First-principles data

HSE06 band edges on the r2SCAN+rVV10 line-up run on a shorted capacitor of wurtzite Ga0.67Sc0.33N (0001) between N-ended TiN(111) electrodes, 8 cation planes thick, ordered alloy with zigzag chains of the rarer cation, rock-salt TiN strained to fit the film, abrupt single-domain model (remark: this method missed its lab check) finished: electron injection barrier at the electrode from which the polarization points away = 3.19 eV, E_C − E_F at the interface that the polarisation points towards = 2.58 eV, hole SBH at the interface on the tail side of the polarization vector = 1.09 eV, depth of the valence-band maximum below the electrode Fermi level (P toward the interface) = 1.70 eV
PBEsol with a finer k-mesh on r2SCAN+rVV10 geometries run on a shorted capacitor of tetragonal (P4mm) PbTiO3 (001) between Pt(001) electrodes, 17 cation planes thick, ending in PbO, at -1% biaxial strain, fcc Pt strained to fit the film, abrupt single-domain model (remark: the same calculation in HSE06 missed its lab check) finished: electron injection barrier at the electrode from which the polarization points away = 1.22 eV, E_C − E_F at the interface that the polarisation points towards = 0.81 eV, hole SBH at the interface on the tail side of the polarization vector = 0.48 eV, depth of the valence-band maximum below the electrode Fermi level (P toward the interface) = 0.89 eV
PBEsol with a finer k-mesh on r2SCAN+rVV10 geometries run on capacitor at V = 0 (film: wurtzite Al₀.₆₇Sc₀.₃₃N (0001), both electrodes: ZrN (111) with N termination), 8 cation planes thick, ordered alloy with zigzag chains of the rarer cation, rock-salt ZrN strained to fit the film, abrupt single-domain model (remark: the same calculation in HSE06 missed its lab check; an electrode reconstructed) finished: electron injection barrier at the electrode from which the polarization points away = 1.79 eV, E_C − E_F at the interface that the polarisation points towards = 1.10 eV, hole SBH at the interface on the tail side of the polarization vector = 0.85 eV, depth of the valence-band maximum below the electrode Fermi level (P toward the interface) = 1.54 eV
PBEsol with a finer k-mesh on r2SCAN+rVV10 geometries run on short-circuited metal-insulator-metal stack (metal: Al(111), insulator: wurtzite Al₀.₆₇Sc₀.₃₃N(0001)), 8 cation planes thick, ordered alloy with zigzag chains of the rarer cation, fcc Al strained to fit the film, abrupt single-domain model, with 1/3 N removed for each outermost cation at its top interface, polarized toward the top interface (remark: the same calculation in HSE06 missed its lab check; an electrode reconstructed) finished: electron injection barrier at the electrode from which the polarization points away = 0.62 eV, E_C − E_F at the interface that the polarisation points towards = 0.32 eV, hole SBH at the interface on the tail side of the polarization vector = 2.11 eV, depth of the valence-band maximum below the electrode Fermi level (P toward the interface) = 2.42 eV
PBEsol with a finer k-mesh on r2SCAN+rVV10 geometries run on a shorted capacitor of polar (Pca21) Hf0.5Zr0.5O2 (111) between Ru(0001) electrodes, 6 cation planes thick, ordered alloy, hcp Ru strained to fit the film, abrupt single-domain model, polarization counted from cubic fluorite, with 1/2 H added for each outermost cation at its top interface, polarized toward the top interface (remark: the same calculation in HSE06 missed its lab check) finished: electron injection barrier at the electrode from which the polarization points away = 1.57 eV, E_C − E_F at the interface that the polarisation points towards = 1.65 eV, hole SBH at the interface on the tail side of the polarization vector = 2.46 eV, depth of the valence-band maximum below the electrode Fermi level (P toward the interface) = 2.38 eV
RPBE on r2SCAN+rVV10 geometries run on capacitor at V = 0 (film: wurtzite Al₀.₆₇Sc₀.₃₃N (0001), both electrodes: TiN (111) with Ti termination), 6 cation planes thick, ordered alloy with zigzag chains of the rarer cation, rock-salt TiN strained to fit the film, abrupt single-domain model (remark: the same calculation in HSE06 missed its lab check; the electrode is strained by up to 5.6%; the film is so thin that its interfaces distort its middle) finished: electron injection barrier at the electrode from which the polarization points away = 0.31 eV, E_C − E_F at the interface that the polarisation points towards = 1.62 eV, hole SBH at the interface on the tail side of the polarization vector = 2.60 eV, depth of the valence-band maximum below the electrode Fermi level (P toward the interface) = 1.29 eV
LDA on r2SCAN+rVV10 geometries run on short-circuited metal-insulator-metal stack (metal: W(110), insulator: wurtzite AlN(0001)), 6 cation planes thick, bcc W strained to fit the film, abrupt single-domain model (remark: the same calculation in HSE06 missed its lab check; the film is so thin that its interfaces distort its middle) finished: electron injection barrier at the electrode from which the polarization points away = 1.75 eV, E_C − E_F at the interface that the polarisation points towards = 2.57 eV, hole SBH at the interface on the tail side of the polarization vector = 2.60 eV, depth of the valence-band maximum below the electrode Fermi level (P toward the interface) = 1.78 eV
PBEsol with a finer k-mesh on r2SCAN+rVV10 geometries run on capacitor at V = 0 (film: wurtzite GaN (0001), both electrodes: NbN (111) with Nb termination), 8 cation planes thick, rock-salt NbN strained to fit the film, single domain (remark: the same calculation in HSE06 missed its lab check; an interface reacted; a band edge is near the Fermi level in r2SCAN+rVV10, so carriers may spill into the film; in GaN, electron barriers came out too high and hole barriers too low) finished: electron injection barrier at the electrode from which the polarization points away = 0.46 eV, E_C − E_F at the interface that the polarisation points towards = -0.05 eV, hole SBH at the interface on the tail side of the polarization vector = 1.48 eV, depth of the valence-band maximum below the electrode Fermi level (P toward the interface) = 1.99 eV
PBEsol on r2SCAN+rVV10 geometries run on P4mm PbTiO₃(001) ferroelectric capacitor with RuO₂-terminated SrRuO₃(001) top and bottom electrodes in short circuit, 17 cation planes thick, ending in PbO, cubic perovskite SrRuO3 strained to fit the film, abrupt single-domain model (remark: the same calculation in HSE06 missed its lab check; a band edge is near the Fermi level in r2SCAN+rVV10, so carriers may spill into the film) finished: electron injection barrier at the electrode from which the polarization points away = 1.04 eV, E_C − E_F at the interface that the polarisation points towards = -0.14 eV, hole SBH at the interface on the tail side of the polarization vector = 0.60 eV, depth of the valence-band maximum below the electrode Fermi level (P toward the interface) = 1.78 eV
LDA on r2SCAN+rVV10 geometries run on w-AlN(0001) parallel-plate capacitor (RhAl(110) plates, shorted, V = 0), 8 cation planes thick, CsCl-type RhAl strained to fit the film, abrupt single-domain model (remark: the same calculation in HSE06 missed its lab check; the electrode is strained by up to 6.4%; sensitive to the k-mesh) finished: electron injection barrier at the electrode from which the polarization points away = 2.72 eV, E_C − E_F at the interface that the polarisation points towards = 2.53 eV, hole SBH at the interface on the tail side of the polarization vector = 1.59 eV, depth of the valence-band maximum below the electrode Fermi level (P toward the interface) = 1.79 eV
RPBE on r2SCAN+rVV10 geometries run on a shorted capacitor of tetragonal (P4mm) KNbO3 (001) between TiC(001) electrodes, 17 cation planes thick, ending in KO, rock-salt TiC strained to fit the film, abrupt single-domain model (remark: the same calculation in HSE06 missed its lab check; the electrode is strained by up to 8.1%; sensitive to the k-mesh; carriers spilled into the film in r2SCAN+rVV10, so barriers and fields reflect a pinned band edge, not the interface) finished: electron injection barrier at the electrode from which the polarization points away = 0.18 eV, E_C − E_F at the interface that the polarisation points towards = -0.50 eV, hole SBH at the interface on the tail side of the polarization vector = 1.45 eV, depth of the valence-band maximum below the electrode Fermi level (P toward the interface) = 2.13 eV
LDA on r2SCAN+rVV10 geometries run on short-circuited metal-insulator-metal stack (metal: Rh(110), insulator: wurtzite AlN(0001)), 8 cation planes thick, fcc Rh strained to fit the film, abrupt single-domain model (remark: the same calculation in HSE06 missed its lab check) finished: electron injection barrier at the electrode from which the polarization points away = 3.14 eV, E_C − E_F at the interface that the polarisation points towards = 2.19 eV, hole SBH at the interface on the tail side of the polarization vector = 1.15 eV, depth of the valence-band maximum below the electrode Fermi level (P toward the interface) = 2.10 eV
spin-polarized r2SCAN+rVV10 on geometries relaxed without spin run on a shorted capacitor of wurtzite Al0.67Sc0.33N (0001) between Co-ended CoAl(001) electrodes, 8 cation planes thick, ordered alloy with zigzag chains of the rarer cation, CsCl-type CoAl strained to fit the film, abrupt single-domain model (remark: the same calculation in HSE06 missed its lab check; sensitive to spin) finished: electron injection barrier at the electrode from which the polarization points away = 1.43 eV, E_C − E_F at the interface that the polarisation points towards = 0.52 eV, hole SBH at the interface on the tail side of the polarization vector = 1.56 eV, depth of the valence-band maximum below the electrode Fermi level (P toward the interface) = 2.48 eV
PBEsol on r2SCAN+rVV10 geometries run on short-circuited Rh(111)/Hf₀.₅Zr₀.₅O₂(001)/Rh(111) capacitor with a polar Pca2_1 film, 8 cation planes thick, ordered alloy, fcc Rh strained to fit the film, abrupt single-domain model, polarization counted from cubic fluorite (remark: the same calculation in HSE06 missed its lab check; the electrode is strained by up to 5.4%) finished: electron injection barrier at the electrode from which the polarization points away = 2.05 eV, E_C − E_F at the interface that the polarisation points towards = 2.28 eV, hole SBH at the interface on the tail side of the polarization vector = 2.00 eV, depth of the valence-band maximum below the electrode Fermi level (P toward the interface) = 1.77 eV
LDA on r2SCAN+rVV10 geometries run on ferroelectric o-phase (Pca21) ZrO₂ (001) layer between two grounded Ta-terminated TaN (111) contacts, 8 cation planes thick, rock-salt TaN strained to fit the film, abrupt single-domain model, polarization counted from cubic fluorite (remark: the same calculation in HSE06 missed its lab check; an electrode reconstructed) finished: electron injection barrier at the electrode from which the polarization points away = 0.69 eV, E_C − E_F at the interface that the polarisation points towards = 1.20 eV, hole SBH at the interface on the tail side of the polarization vector = 3.13 eV, depth of the valence-band maximum below the electrode Fermi level (P toward the interface) = 2.61 eV
HSE06 band edges on the r2SCAN+rVV10 line-up run on short-circuited W(110)/Hf₀.₅Zr₀.₅O₂(001)/W(110) capacitor with a polar Pca2_1 film, 8 cation planes thick, ordered alloy, bcc W strained to fit the film, abrupt single-domain model, polarization counted from cubic fluorite, with 1/2 F added for each outermost cation at its top interface, polarized away from the top interface (remark: this method missed its lab check) finished: electron injection barrier at the electrode from which the polarization points away = 1.89 eV, E_C − E_F at the interface that the polarisation points towards = 2.32 eV, hole SBH at the interface on the tail side of the polarization vector = 3.88 eV, depth of the valence-band maximum below the electrode Fermi level (P toward the interface) = 3.45 eV
HSE06 band edges on the r2SCAN+rVV10 line-up run on t-BaTiO₃(001) (space group P4mm) between TiN(001) electrodes in short circuit, 17 cation planes thick, ending in BaO, rock-salt TiN strained to fit the film, abrupt single-domain model (remark: this method missed its lab check; the electrode is strained by up to 6.1%; carriers spilled into the film in r2SCAN+rVV10, so barriers and fields reflect a pinned band edge, not the interface) finished: electron injection barrier at the electrode from which the polarization points away = -0.07 eV, E_C − E_F at the interface that the polarisation points towards = 0.40 eV, hole SBH at the interface on the tail side of the polarization vector = 3.41 eV, depth of the valence-band maximum below the electrode Fermi level (P toward the interface) = 2.94 eV
PBEsol with a finer k-mesh on r2SCAN+rVV10 geometries run on Pt(001)/P4mm-BaTiO₃(001)/Pt(001) junction in short circuit, 17 cation planes thick, ending in BaO, at -2% biaxial strain, fcc Pt strained to fit the film, abrupt single-domain model (remark: the same calculation in HSE06 missed its lab check; a band edge may be pinned at the Fermi level) finished: electron injection barrier at the electrode from which the polarization points away = 0.30 eV, E_C − E_F at the interface that the polarisation points towards = 0.76 eV, hole SBH at the interface on the tail side of the polarization vector = 1.58 eV, depth of the valence-band maximum below the electrode Fermi level (P toward the interface) = 1.11 eV
PBEsol with a finer k-mesh on r2SCAN+rVV10 geometries run on short-circuited Rh(111)/ZrO₂(001)/Rh(111) capacitor with a polar Pca2_1 film, 8 cation planes thick, fcc Rh strained to fit the film, abrupt single-domain model, polarization counted from cubic fluorite (remark: the same calculation in HSE06 missed its lab check) finished: electron injection barrier at the electrode from which the polarization points away = 1.76 eV, E_C − E_F at the interface that the polarisation points towards = 2.10 eV, hole SBH at the interface on the tail side of the polarization vector = 2.09 eV, depth of the valence-band maximum below the electrode Fermi level (P toward the interface) = 1.74 eV
LDA on r2SCAN+rVV10 geometries run on Ir(001)/P4mm-BaTiO₃(001)/Ir(001) junction in short circuit, 17 cation planes thick, ending in BaO, fcc Ir strained to fit the film, abrupt single-domain model (remark: the same calculation in HSE06 missed its lab check; carriers spilled into the film in r2SCAN+rVV10, so barriers and fields reflect a pinned band edge, not the interface) finished: electron injection barrier at the electrode from which the polarization points away = -0.29 eV, E_C − E_F at the interface that the polarisation points towards = 0.50 eV, hole SBH at the interface on the tail side of the polarization vector = 2.08 eV, depth of the valence-band maximum below the electrode Fermi level (P toward the interface) = 1.30 eV
spin-polarized r2SCAN+rVV10 on geometries relaxed without spin run on a shorted capacitor of polar (Pca21) ZrO2 (001) between N-ended MoN(0001) electrodes, 8 cation planes thick, NiAs-type MoN strained to fit the film, abrupt single-domain model, polarization counted from cubic fluorite (remark: the same calculation in HSE06 missed its lab check; the electrode is strained by up to 7.6%; an electrode reconstructed) finished: electron injection barrier at the electrode from which the polarization points away = 1.70 eV, E_C − E_F at the interface that the polarisation points towards = 3.18 eV, hole SBH at the interface on the tail side of the polarization vector = 2.73 eV, depth of the valence-band maximum below the electrode Fermi level (P toward the interface) = 1.24 eV
LDA on r2SCAN+rVV10 geometries run on TiB₂(0001)/w-Al₀.₆₇Sc₀.₃₃N(0001)/TiB₂(0001) junction in short circuit with Ti termination of both electrodes, 8 cation planes thick, ordered alloy with zigzag chains of the rarer cation, AlB2-type TiB2 strained to fit the film, abrupt single-domain model (remark: the same calculation in HSE06 missed its lab check; the electrode is strained by up to 6.8%; sensitive to spin) finished: electron injection barrier at the electrode from which the polarization points away = 0.40 eV, E_C − E_F at the interface that the polarisation points towards = 1.38 eV, hole SBH at the interface on the tail side of the polarization vector = 2.49 eV, depth of the valence-band maximum below the electrode Fermi level (P toward the interface) = 1.51 eV
LDA on r2SCAN+rVV10 geometries run on t-KNbO₃(001) (space group P4mm) between TiN(001) electrodes in short circuit, 17 cation planes thick, ending in KO, rock-salt TiN strained to fit the film, abrupt single-domain model, polarity named as it started (remark: the same calculation in HSE06 missed its lab check; the electrode is strained by up to 6.0%; the film lost most of its polarization as it relaxed; carriers spilled into the film in r2SCAN+rVV10, so barriers and fields reflect a pinned band edge, not the interface; rough, as the potential in the film isn't linear) finished: electron injection barrier at the electrode from which the polarization points away = -0.52 eV, E_C − E_F at the interface that the polarisation points towards = -0.51 eV, hole SBH at the interface on the tail side of the polarization vector = 2.01 eV, depth of the valence-band maximum below the electrode Fermi level (P toward the interface) = 1.99 eV
RPBE on r2SCAN+rVV10 geometries run on capacitor at V = 0 (film: wurtzite AlN (0001), both electrodes: CoSi₂ (001) with Si termination), 8 cation planes thick, fluorite-type CoSi2 strained to fit the film, abrupt single-domain model (remark: the same calculation in HSE06 missed its lab check; an electrode reconstructed) finished: electron injection barrier at the electrode from which the polarization points away = 1.23 eV, E_C − E_F at the interface that the polarisation points towards = 2.33 eV, hole SBH at the interface on the tail side of the polarization vector = 3.14 eV, depth of the valence-band maximum below the electrode Fermi level (P toward the interface) = 2.04 eV